Calculated properties

single Cu atom on suspended pristine single-layer 1H-MoS2, 2% biaxial tension applied, at the saddle point for penetration through the sheet by r²SCAN+rVV10 => normal distance to the central plane of the 2D layer 0.00 angstrom, Bader charge of Cu 0.32 e, Hirshfeld moment on Cu 0.11 μB, net magnetic moment (spin) 1 μB, distance of closest approach between Cu and Mo atoms 2.25 angstrom, distance of closest approach between Cu and S atoms 2.38 angstrom
lone Nb adatom on a suspended h-BN sheet, one layer thick, with a tetravacancy of one N and its three neighbours, its 6 edge atoms each saturated with one H, where the adatom comes to rest by r²SCAN+rVV10 (remark: this method missed its lab check) => normal distance to the central plane of the 2D layer 2.31 angstrom
one Nb atom on free-standing pristine monolayer 1H-NbS2, where it lands by rev-vdW-DF2 (remark: the same calculation in r2SCAN+rVV10 missed its lab check) => normal distance to the central plane of the 2D layer 2.28 angstrom
lone hafnium atom on a free-standing one-layer 1H-WS2 membrane with a small pore of two neighbouring missing S columns, at the saddle point for penetration through the sheet by r²SCAN+rVV10 => normal distance to the central plane of the 2D layer 0.78 angstrom, Bader charge of Hf 1.61 e, Hirshfeld moment on Hf 0.05 μB, net magnetic moment (spin) 0 μB, distance of closest approach between Hf and S atoms 2.50 angstrom, distance of closest approach between Hf and W atoms 2.63 angstrom
isolated Cu atom on a suspended pristine 1T-HfS2 monolayer, at the saddle point for penetration through the sheet by r²SCAN+rVV10 => normal distance to the central plane of the 2D layer 0.38 angstrom, Bader charge of Cu 0.29 e, distance of closest approach between Cu and S atoms 2.12 angstrom, distance of closest approach between Cu and Hf atoms 2.45 angstrom, energy penalty for distorting the sheet 2.61 eV
lone Cd adatom on a suspended h-BN sheet, one layer thick, with a tetravacancy of one N and its three neighbours, its 6 edge atoms each saturated with one H, where the adatom comes to rest by r²SCAN+rVV10 (remark: this method missed its lab check) => normal distance to the central plane of the 2D layer 3.13 angstrom
isolated Pt atom on substrate-free 1T-HfSe2 single layer with a cross-layer Se vacancy pair on nearest-neighbour top and bottom sites, at the saddle point for penetration through the sheet by r²SCAN+rVV10 => normal distance to the central plane of the 2D layer 0.19 angstrom, Bader charge of Pt -1.12 e, distance of closest approach between Pt and Hf atoms 2.52 angstrom, energy penalty for distorting the sheet 0.48 eV
single Ti atom on suspended graphene with a hexavacancy (one C6 ring missing) whose 6 rim atoms are each saturated with one H, at the saddle point for penetration through the sheet by r²SCAN+rVV10 => normal distance to the central plane of the 2D layer 0.00 angstrom, Bader charge of Ti 1.21 e, Hirshfeld moment on Ti 1.77 μB, net magnetic moment (spin) 2 μB, distance of closest approach between Ti and H atoms 1.96 angstrom, distance of closest approach between Ti and C atoms 2.12 angstrom